DFT results

When the (110) surface of NiCu (space group Pm-3m) (7.9 Å film) is calculated with DFT (LDA), the DOS within ~0.2 eV of EF is 1.365 states/eV per atom, the spin polarization around the Fermi energy is -66.89 % and the highest spin magnetic moment among all atomic sites is 0.371 μ_B.
When the (110) facet of TiN (8.9 Å thin film) is calculated with DFT-PBEsol, the E_vac − EF is 3.1 eV. Experimentally, TiN (Fm-3m) has a work function of 3.74 eV.
We ran PET-OMAD-S (machine-learned potential) on rock-salt InP and found that its formation energy from the elements is 0.0 eV/atom. When InP (F-43m) is measured, the formation enthalpy is -88.7 kJ/mol (298 K).
We ran DFT-r2SCAN on Sb substituting for Ge (SbGe) in GeSi5N8 (space group No. 166) (on 1 of 4 sublattice sites) (remark: doubtful) and found that its net spin magnetization integrated over the cell is 0.333 μ_B and its highest spin magnetic moment among all atomic sites is 0.044 μ_B.
When a two-dimensional (2D) nanosheet of Bi2Sb2Se3Te3 (space group No. 12) (2 monolayers) is calculated with HSE06@PBE, the electron affinity χ is 4.5 eV.
We ran DFT (LDA) on a neutral Ti antisite on the Mo site (TiMo) in TiMoN2 (space group No. 194) (32-atom supercell, referenced to the pure elements) (remark: doubtful: it includes the strain energy of another functional's geometry) and found that its defect formation enthalpy ΔHf is -2.0 eV.
When a neutral Mo vacancy in KAlMo2O8 (space group P-3m1) (36-atom cell) is calculated with DFT-PBE, the net spin magnetization integrated over the cell is 2 μ_B and the highest spin magnetic moment among all atomic sites is 0.715 μ_B.
We ran DFT-PBE on GaAl5N6 (space group No. 156) and found that its lattice constant a is 3.143 Å and its lattice parameter c is 15.18 Å.
We ran PET-OMat-S (machine-learned potential) on La2Zn6Pb3Si (space group No. 187) and found that its formation energy from the elements is 0.0 eV/atom.
When the (11-20) facet of InGaNAs (space group No. 156) (5.6 Å thin film) is calculated with revPBE+D3(BJ) (remark: doubtful: it includes the strain energy of another functional's geometry), the surface energy is 0.4 J m-2.
When N substituting for C (NC) (site 1 of 6) in NbSiC2 (space group No. 156) (16.7% N substitution) is calculated with DFT-r2SCAN, the lattice constant a is 3.188 Å, the lattice parameter c is 16.47 Å, the mean distance between the dopant and its 4 nearest neighbours is 2.034 Å and the relative change in volume per atom is -1.064 %.
We ran GLLB-SC on Si3Ge3N8 (space group No. 6) and found that its computed VBM–CBM gap is 5.2 eV.
When the (110) facet of Na2PS3 (space group No. 12) (16.7 Å thin film) is calculated with LAK, the IP is 5.3 eV.
When a two-dimensional (2D) nanosheet of monoclinic GaTe (layer count 1) is calculated with r²SCAN+D3(BJ), the cleavage energy is 0.3 J m-2.
We ran PET-OMat-S+D3(BJ) (machine-learned potential) on a two-dimensional (2D) nanosheet of InGa2Se3 (space group No. 8) (layer count 1) and found that its formation energy from the elements is -0.5 eV/atom.
We ran DFT-PBEsol on Sn3Si (space group No. 115) and found that its atomic volume is 31 A^3/atom.